Calculated properties

With HSE06+TS, we obtain for beta-As2Te3 (scheme: MBD, parts: layers) an exfoliation energy per unit area (HSE06+TS-vdW) of 17.2 meV/Å².